DFT results

Sn2Zn2MgCaSe8 (C2, monoclinic) was studied in DFT (PBEsol) (remark: doubtful: the cell and its end members may not have kept one structure), where its ΔH_mix relative to MgZnSnSe4 (Aem2) and CaZnSnSe4 (Aem2) equals 21.19 meV atom⁻¹.